Computed values

Within LDA, Fe2Ni3Ge (P-3m1) is found to have an E_f of -0.11 eV/atom.
NpP (Fm-3m) was studied in r2SCAN, where its magnetic moment per atom equals 1.90 μB per atom.
Within HSE06, tetragonal zircon bismuth vanadate (I4_1/amd) (uniaxial strain ∥ [001]: +2.25%, transverse dimensions constant) is found to have a theoretical Eg (direct) of 3.924 eV, a strain energy of 6.215 meV atom⁻¹ and a uniaxial stress σ (positive in tension) of 6.012 GPa.
HfCu5Au4 (C2/m) was studied in r2SCAN, where its crystal density equals 14.38 g/cm3, its avg. NN distance rNN equals 2.698 Å, its a-axis lattice constant equals 8.439 Å, its lattice parameter b equals 3.943 Å, its unit-cell edge length c equals 8.934 Å and its β (conventional cell) equals 94.11 °.
As measured, unstrained Si (Fd-3m) has a highest zone-centre phonon of 520 cm⁻¹ (Raman scattering). Within PET-MAD-S 1.6 (machine-learned potential), Si (C2/m) (+2.4% biaxial strain in the (010) plane) (remark: without LO-TO splitting) is found to have a highest Γ-point phonon frequency of 509 cm^-1.
Within r2SCAN, Zr2HfRh3 (Immm) is found to have a DOS within ~0.2 eV of EF of 0.439 states/eV per atom.
Within MS-PBEl, HfZr7C4As (R3m) is found to have a DOS within ~0.4 eV of EF of 0.391 states/eV per atom.
niobium monoselenide (NbSe) (P-6m2) was studied in HSE06, where its theoretical band gap equals 0.00 eV.
MnGe3S4 (Pmmm) was studied in PBEsol (remark: not the ground state), where its maximum atom-resolved spin moment equals 4.226 Bohr magnetons.
HfPtO4 (C2/m) was studied in HSE06+D3, where its minimum distance from Pt to any other atom equals 2.029 Å.
Pd2AuTe6 (P-31m) ((0001) plane strained biaxially by +2.4%) was studied in PBEsol, where its theoretical band gap equals 0.00 eV.
Within r2SCAN, Pb2CdSnS4 (R-3m) is found to have a hole conductivity effective mass (directional harmonic mean) of 0.327 mₑ, a shear modulus (VRH average) of 26.69 GPa, a Young's modulus (Voigt–Reuss–Hill average) of 70.21 GPa, a c11 of 94.52 GPa and a c12 of 47.76 GPa.
YPd2Bi (P4/mmm) (P4/mmm order with 33% unlike pairs) was studied in SevenNet-0 (machine-learned potential), where its average volume per atom equals 21.6 Å³/atom.
Within LDA, Hg7O3Cl2 (Pbcm) ((001) plane strained biaxially by +2%) (remark: doubtful: it relaxed to a cell whose proportions differ from the given one's by over 8%) is found to have a strain energy of 3.966 meV atom⁻¹ and an average in-plane stress (tensile positive) of 1.575 GPa.
Within HSE06, Fe4GaAl5 (P4/mmm) (AFM stacking of FM (110) layers) is found to have a DOS within ~0.4 eV of EF of 0.323 states/eV per atom and a maximum atom-resolved spin moment of 2.534 Bohr magnetons.
Within EAM (force field), Co5Al (P4/mmm) (remark: doubtful: it relaxed to a cell whose proportions differ from the given one's by over 8%) is found to have a softest optical mode frequency at q = 0 (negative if unstable) of 89.17 cm^-1.